{"compound": "Ti2MoNi", "space_group": "P4/mmm", "method": "MS1", "density of electronic states g(E) within roughly 0.2 eV on either side of the Fermi level [states/eV per atom]": 0.900, "mean Fermi velocity ⟨v_F⟩ [10⁵ m/s]": 3.157}
{"compound": "S", "space_group": "P3221", "system": "+1.5% [0001] uniaxial strain", "method": "HSE06+BSE", "binding energy E_b of the lowest-energy direct exciton [eV]": 0.795, "first bright exciton energy E_X [eV]": 2.899, "index of refraction n at a wavelength of 589 nm accounting for electron-hole attraction": 2.659, "expt.": "unstrained S (orthorhombic, Fddd): refractive index = 2.04 (at 589 nm, anisotropic crystal)"}
{"compound": "PtAg2Au2", "space_group": "Cm", "method": "DFT (PBEsol)", "E_f [eV per atom]": -0.01}
{"compound": "V2OH2F2", "space_group": "C2/c", "method": "r²SCAN+rVV10", "remark": "doubtful", "hole conductivity effective mass (directional harmonic mean) [m_0]": 3.718}
{"compound": "AlIn4AsSb4", "space_group": "R3m", "system": "(0001) plane strained biaxially by -1%", "method": "PET-OMat-S (machine-learned potential)", "elastic strain energy [meV atom⁻¹]": 1.832, "average in-plane stress (tensile positive) [GPa]": -0.895}
{"compound": "YPb3", "space_group": "Pm-3m", "system": "on the lattice of CaPb3", "method": "DFT (PBEsol)", "remark": "doubtful", "density of electronic states g(E) within roughly 0.2 eV on either side of the Fermi level [states/eV per atom]": 0.542, "mean Fermi velocity ⟨v_F⟩ [10⁵ m/s]": 5.895}
{"compound": "ZrWN2", "space_group": "P-6", "method": "r2SCAN meta-GGA", "average volume per atom [A^3/atom]": 11.8}
{"compound": "C20H16Br2", "space_group": "P-1", "system": "external pressure of 4.5 GPa", "method": "r²SCAN+D3(BJ)+SOC", "remark": "doubtful", "hole conductivity effective mass (directional harmonic mean) [m_0]": 2.014}
{"compound": "PbAuY", "space_group": "P63/mmc", "method": "r2SCAN meta-GGA", "ρ_calc [g/cm³]": 11.07, "average nearest-neighbor distance [Å]": 2.952, "length of lattice vector a [Å]": 4.782, "unit cell dimension c [Å]": 7.467, "⟨d⟩ from the Au site to its 3 NNs [Å]": 2.761}
{"compound": "Hf2TaPtSi4", "space_group": "Pmm2", "method": "DFT (PBEsol)", "average volume per atom [A^3/atom]": 15.9}
{"compound": "CFN", "space_group": "Pmmn", "method": "HSE06+D3(BJ)", "theoretical bandgap [eV]": 7.01}
{"compound": "NdMgPO", "space_group": "R-3m", "method": "HLE16", "highest spin moment of any atom [Bohr magnetons]": 3.360}